First-principles data

Si on Al's site next to Si on Al's site in theta-Al2O3 (C2/m) (charge +1, spin 1/2, on the Al site with 4 O at a mean 1.77 Å and the Al site with 4 O at a mean 1.77 Å, about Cs symmetry, nucleus: O with 1 Si at 1.71 Å and 3 Al at 2.00 to 2.06 Å, 1.71 Å from the atom with the most spin, mean of 2 alike) was studied in HSE06 (remark: this charge is never the stable one), where its isotropic ¹⁷O hyperfine coupling a equals -64.8 MHz, its axial ¹⁷O hyperfine coupling b (A∥ = a + 2b) equals -7.29 MHz, its quadrupole coupling eQVzz/h of ¹⁷O equals -3.40 MHz, its field-gradient asymmetry η equals 0.34, its net spin on the atom (in its Voronoi cell) equals 0.056 electrons and its net s spin on the atom (in its PAW sphere) equals 0.007 electrons.

Within DD-PBE0 on HSE06 geometries, Al on Hf's site next to Nb on Hf's site in monoclinic HfO2 (P21/c) (charge -1, spin 1/2, about C1 symmetry, nucleus: O with 1 Nb at 2.02 Å and 2 Hf at 2.08 to 2.12 Å, 2.02 Å from the atom with the most spin) is found to have an isotropic ¹⁷O hyperfine coupling a of 3.66 MHz, an axial ¹⁷O hyperfine coupling b (A∥ = a + 2b) of -3.73 MHz, a quadrupole coupling eQVzz/h of ¹⁷O of -1.38 MHz and a net spin on the atom (in its Voronoi cell) of 0.029 electrons.

Within r2SCAN on HSE06 geometries, a Tc_{Zr} center in monoclinic zirconium dioxide (charge -1, spin 1, about C1 symmetry, nucleus: O with 2 Zr at 2.04 to 2.13 Å and 1 Tc at 2.10 Å, 2.1 Å from the atom with the most spin) (remark: in a test radical the isotropic part was over 25% off the all-electron value) is found to have an isotropic ¹⁷O hyperfine coupling a of -0.34 MHz and an axial ¹⁷O hyperfine coupling b (A∥ = a + 2b) of -2.32 MHz.

The Y_{Hf}–Vac_{O} complex in ordered Hf0.5Zr0.5O2 (Pc, #7) (polar orthorhombic phase, Hf and Zr in alternate (001) planes, charge 0, spin 1/2, on the O site with 2 Hf and 1 Zr at a mean 2.11 Å, about C1 symmetry, nucleus: O with 2 Hf at 2.08 to 2.34 Å and 2 Zr at 2.17 to 2.22 Å, 2.22 Å from the atom with the most spin) was studied in DD-PBE0 on HSE06 geometries, where its isotropic ¹⁷O hyperfine coupling a equals -12.8 MHz, its axial ¹⁷O hyperfine coupling b (A∥ = a + 2b) equals -4.43 MHz and its net spin on the atom (in its Voronoi cell) equals 0.071 electrons.

Within r2SCAN on HSE06 geometries, Ca on Ga's site next to Ti on Ga's site in beta-Ga2O3 (C2/m) (charge +1, spin 1/2, on the Ga site with 6 O at a mean 2.00 Å and the Ga site with 6 O at a mean 2.00 Å, about C1 symmetry, nucleus: O with 3 Ga at 1.84 to 1.97 Å, 2.79 Å from the atom with the most spin) (remark: in a test radical the isotropic part was over 25% off the all-electron value) is found to have an isotropic ¹⁷O hyperfine coupling a of -19.0 MHz and an axial ¹⁷O hyperfine coupling b (A∥ = a + 2b) of -16.9 MHz.